Computed values

At the HSE06@PBE level, a (100)-oriented surface of zirconium(IV) silicate (space group I-4m2) (3.7 Å thin film) shows a calculated E$_{g}$^dir of 5.835 eV.
According to HSE06, a (11-20)-oriented surface of Ga$_{2}$BAs$_{3}$ (space group P3m1) (7.7 Å thin film) has a calculated E$_{g}$^dir of 1.732 eV.